Simulation summary

crystal & symmetry & case & method & remark & result \\
\hline
W2Nb3Ni & Pmmm, orthorhombic & on the lattice of W2Mo3Ni & WC & - & density of electronic states g(E) within roughly 0.2 eV on either side of the Fermi level 0.868 states/eV per atom \\
L10 NiPd & - & - & PBEsol & - & density of electronic states g(E) within roughly 0.2 eV on either side of the Fermi level 1.619 states/eV per atom; average band velocity magnitude at EF 2.751 10⁵ m/s; spin polarisation near the Fermi level -74.52 %; G_Hill 81.78 GPa; Hill-averaged Young's modulus 217.0 GPa; C11 320.1 GPa \\
MoZrTi2O8 & P422, tetragonal & - & r2SCAN & - & maximum spin magnetic moment on a single atom 1.659 μ_B \\
Ti8Ru3Ag & P4/mmm, tetragonal & - & SCAN+rVV10 & - & density of electronic states g(E) within roughly 0.4 eV on either side of the Fermi level 0.882 states/eV per atom \\
Sr2Ca2Sb2Se & I4/mmm, tetragonal & - & HSE06 & - & volume 34.9 Å^3/atom \\
AuCu & Pm-3m & +2.4% biaxial strain in the (001) plane & HSE06 & - & computed energy band gap 0.00 eV \\
LiAsO2 & P21/m, monoclinic & - & PBE0 & - & computed energy band gap 4.63 eV \\
Ca4MgTe4S & Immm, orthorhombic & - & r2SCAN & - & computed energy band gap 2.10 eV \\
Fe2Mg2OTe3 & P-4m2, tetragonal & spins 90° spiral & HSE06 & - & net magnetization 0.00 μB per atom \\
In3Se4 & R-3m, rhombohedral & - & r2SCAN+D3(BJ) & - & volume 25.2 Å^3/atom \\
WCu5 & Amm2, orthorhombic & -4.5% biaxial strain in the (100) plane & r2SCAN & - & lattice parameter along the a axis 4.412 Å; unit-cell parameter b 2.406 Å; c-axis length 13.25 Å; D_calc 11.84 g/cm³; nearest-neighbor distance averaged over all atoms 2.404 Å; shortest W–neighbor distance in the first coordination shell 2.406 Å \\
C6H6BrN & P21/m & at 3 GPa & LDA & - & computed lowest direct band-gap energy E_dir 3.513 eV \\
PbH3BrClF & Pnma, orthorhombic & at 2 GPa & WC & - & hole conductivity effective mass (directional harmonic mean) 2.242 m0 \\
Zn2RhAl3 & R-3m, rhombohedral & at 10 GPa & PET-OMat-S (machine-learned potential) & - & bulk elastic modulus 142 GPa \\
CsCoS2 & Immm, orthorhombic & -2.25% biaxial strain in the (100) plane & PET-OMat-S (machine-learned potential) & doubtful: it relaxed to a cell whose proportions differ from the given one's by over 8% & strain energy 3.765 meV per atom; average in-plane stress (tensile positive) -0.909 GPa \\
MnCo2Al & P4/mmm, tetragonal & - & PBEsol & - & volume 11.1 Å^3/atom \\
PdSnSe4 & P21/c, monoclinic & - & HSE06 & doubtful: it includes the strain energy of another functional's geometry & E_f -0.22 eV atom⁻¹ \\
Rb2ScSbSe4 & P2/m, monoclinic & - & vdW-DF-cx & - & computed energy band gap 1.37 eV \\
NbMo3Se7Te & P3m1, trigonal & +2% biaxial strain in the (0001) plane & rev-vdW-DF2 & doubtful: the average over energy may be far from the value at the Fermi level itself, and can even change the other way & density of electronic states g(E) within roughly 0.4 eV on either side of the Fermi level 0.266 states/eV per atom \\
AuAlGeSe4 & I-4, tetragonal & - & LDA & - & E_f -0.34 eV atom⁻¹ \\
Ta4IrMg3 & Pmmm, orthorhombic & - & SevenNet-0 (machine-learned potential) & - & E_f 0.10 eV atom⁻¹ \\
Be4ZnTe5 & R-3m, rhombohedral & - & PBEsol & - & volume 19.5 Å^3/atom \\
NbNiSi & Imma, orthorhombic & - & vdW-DF-cx & - & density of electronic states g(E) within roughly 0.2 eV on either side of the Fermi level 0.675 states/eV per atom \\
Ga4Al3As7 & R3 & - & r2SCAN & - & E_f -0.53 eV atom⁻¹ \\